Computed values

triclinic Rb2Ba3Cu2Sb2S10 in No. 2, arsenic-on-sulfur substitution (As_S) (next to 1 Sb), 1 in 20 by HSE06 => substitution energy 2.45 eV
TiTaZnC, (11-20) thin film, about 9 Å thick (on the ordered crystal's own axes), with Zr for the outermost Ti by PBEsol => mean NN distance 2.184 Å, vertical distance between the top and bottom atoms 7.982 Å, distance from a substituted site to the nearest host atom in the film 2.130 Å
ZnInGa in C2/m by PBEsol => lattice constant a 9.762 Å, length of lattice vector b 3.985 Å, lattice parameter c 7.236 Å, ρ_calc 7.164 g/cm³, mean NN distance 2.650 Å, ∠(a, c) of the conventional cell 124.6 degrees
tetragonal Rh3Al(100) surface in No. 139, 7.6 Å film by r2SCAN => surface energy γ 2.43 J/m2
trigonal Zn6TeS5 in No. 157 by HSE06 => V/N 21.3 Å^3/atom
hexagonal Ca3Ag3As2Sb(10-10) surface in No. 189, 12.5 Å film by HSE06 (remark: doubtful: it includes the strain energy of another functional's geometry) => surface energy γ 0.90 J/m2
monoclinic Mg3Sn2ZnO6 in No. 6, lead-on-tin substitution (Pb_Sn) (site 1 of 2), 1 in 4 by DD-r2SCANH => calculated maximum bandgap in the neighbourhood of the Fermi energy 3.510 eV, calculated E_LUMO − E_HOMO 3.510 eV
EuHBr in P4/nmm, (100) surface, 8.1 Å film by r2SCAN => ionisation energy 2.41 eV
Zr4CO in Pnc2, neutral C vacancy, 24-atom cell, from the pure elements by PBEsol => formation enthalpy 1.82 eV
orthorhombic Al5P2AsSb2 in No. 44 by SevenNet-0 (machine-learned potential) => G_Hill 25.94 GPa, Young's modulus (Voigt–Reuss–Hill average) 68.64 GPa, Poisson's ratio (Hill) 0.323, Vickers hardness predicted by an empirical model 3.918 GPa, isotropic aggregate VP 5.323 km s⁻¹, vt (polycrystal) 2.723 km s⁻¹
Ni5GeAs2 in Immm, (001) surface, 5.6 Å film by HISS => density of states within about 0.2 eV of the Fermi energy 0.491 states/eV per atom
tetragonal Ca4InSnGe4 in No. 83 by HSE06 (remark: doubtful: it includes the strain energy of another functional's geometry) => formation energy -0.55 eV/atom
orthorhombic Mn2Fe2Co3(100) surface in No. 44, 6.1 Å film by MEAM (force field) => surface energy γ 1.98 J/m2
tetragonal Ga4AsSb3 in No. 115, neutral interstitial arsenic (As_i), 32-atom cell by r2SCAN => calculated E_LUMO − E_HOMO 0.000 eV
SrAu2ZnGa in I-4m2, (100) surface, 6.4 Å film by r2SCAN+D4 => electron work function 3.54 eV
CuAl2-type Ta2Ni in I4/mcm, (100) surface, 6.2 Å film by HSE06 => electron work function 3.47 eV